First-principles data

HSE gives a neutral aluminum monovacancy (site 1 of 2) in Al3NiRh2Zr2Hf in Cm (27-atom cell, from the pure elements) (remark: doubtful: it includes the strain energy of another functional's geometry) a defect formation enthalpy ΔHf of 3.00 eV. PET-MAD-S 1.6 (machine-learned potential) predicts that an iodine atom occupying a sulfur lattice site in TaHfSSe3 in P3m1 (1 in 4) (remark: doubtful: it includes the strain energy of another functional's geometry) has a ΔE_sub of -0.01 eV. N12 gives the diamond cubic Si(311) surface in Fd-3m (16.4 Å film, hydrogen-capped) a computed band gap Eg of 1.01 eV. When bulk Si (diamond structure, Fd-3m) is measured, the band gap is 1.12 eV. r²SCAN predicts that Bi substituting for S (site 2 of 3) in Mg2Cd3S3Te2 in Cm (1 in 9) has a unit-cell edge length a of 7.479 angstrom, a lattice parameter b of 4.318 angstrom, a lattice constant c of 18.08 angstrom, an avg. dopant–NN distance (4 neighbors) of 2.811 angstrom and a relative variation of the volume per atom of 2.518 %. BEEF-vdW predicts that TiPdGe in P31m has a DOS within ~0.4 eV of EF of 0.663 states/eV per atom. SevenNet-l3i5 (machine-learned potential) gives Y substituting for In in In2Si2O7 in C2/m (1 in 8) a ΔE_sub of -5.27 eV. HSE03 gives the foordite Nb2SnO6(001) surface (8.3 Å film) a valence band maximum below the vacuum level of 7.29 eV. GGA-PBEsol predicts that the Pt3Mn(0001) surface in P6_3/mmc (9.0 Å film) has a total magnetic moment per atom of 1.04 μ_B/atom.